## trigonal BaMg2Bi2 (space group P-3m1), temperature: 300, bands: hse06, carriers: electrons, doping: 19
strained cells' stresses (r2SCAN) results
longitudinal modulus, as AMSET was given it: 68 GPa